Simulation summary

| formula | symmetry | case | functional | remark | result | measured |
|---|---|---|---|---|---|---|
| orthorhombic dicalcium silicide | - | - | HSE06 | - | computed direct band gap 0.71 eV | band gap 0.9 eV (298 K) |
| hexagonal Zn2Mo3O8 | #186 | - | r2SCAN+U+rVV10 | - | elastic shear modulus 76 GPa; Young's modulus of elasticity 202 GPa | - |
| GeSi15S32 | I-4 | - | B3LYP | - | volume per atom 24.1 Å3/atom | - |
| monoclinic V5Te8 | #12 | - | r2SCAN+rVV10 | - | max. atomic moment 2.29 Bohr magnetons; magnetization 0.00 T; abs((N_↑ − N_↓)/(N_↑ + N_↓)) at EF 0.00 %; FM stabilisation energy against the most favourable competing order -15 meV per magnetic atom | - |
| Ti3NbN4 | Pm-3m | neutral N vacancy | r2SCAN | - | total magnetic moment change ΔM upon vacancy formation 0.00 Bohr magnetons | - |
| rhombohedral NaTmTe2(10-14) | #166 | - | r2SCAN+rVV10 | 4f levels left out | VBM depth below vacuum 5.05 eV | - |
| monoclinic FeIn31Te16S32 | #8 | - | r2SCAN+rVV10 | - | density 4.51 g/cm3; formation energy ΔEcp relative to the most competing phases 43 meV/atom; cohesive energy per atom 3.42 eV atom⁻¹ | - |
| rhombohedral CoNiSi4(0001) | #166 | spin-restricted | PBEsol | - | surface formation energy 1.53 J m⁻² | - |
| monoclinic Hf4ZrC4 | #8 | - | r2SCAN | - | net magnetization 0.00 μ_B/atom | - |
| GaTiTaO6 | P42nm | neutral O vacancy | r2SCAN | unsure | total magnetic moment change ΔM upon vacancy formation 0.00 Bohr magnetons | - |
| orthorhombic MgInCrS4 | #74 | neutral indium vacancy (VIn) | r2SCAN | - | total magnetic moment change ΔM upon vacancy formation 0.57 Bohr magnetons | - |
| orthorhombic zirconium titanate | #18 | nickel at an interstitial site (Ni_i) | the study of a defect (r2SCAN, against HSE06's band edges) | - | E_form (mid-gap Fermi level, growth conditions favoring the defect) -1.09 eV; E_f(Ni_i) at EF = E_VBM + Eg/2 with μ_Ni at its elemental value -1.09 eV | - |